{"formula": "4H-SiC", "sg": "P63mc", "case": "Fe on Si's site, 4H polytype, charge +1, spin 3/2, on the hexagonal site of Si, about C3v symmetry, nucleus: C with 3 Si at 1.87 to 1.88 Å and 1 Fe at 1.94 Å, 1.94 Å from the atom with the most spin", "xc": "HSE06", "remark": "the ground state is unsure", "¹³C hyperfine A-tensor eigenvalue closest to zero [MHz]": 7.02, "principal ¹³C hyperfine coupling constant of intermediate magnitude [MHz]": 7.02, "largest-magnitude principal value of the ¹³C hyperfine tensor [MHz]": 25.1, "part of the ¹³C hyperfine constant a_iso due to core-electron spin polarization [MHz]": -4.66}